InGaZnO4 (amorphous, quench rate = 3 K/ps), In atom (bonded to 6 O; 2.78 Å from the defect) at an O vacancy (charge +2; the missing O was bonded to 2 In, 1 Ga and 1 Zn; nearest metals In at 2.0 Å, Zn at 2.1 Å, Ga at 2.3 Å, In at 2.8 Å and In at 2.8 Å) by HSE06 on r2SCAN geometries (remark: such values missed their lab check, which had only other elements; a learned potential made the glass; includes a lasting rearrangement of the glass) → quadrupole coupling C_Q of ¹¹⁵In 341 MHz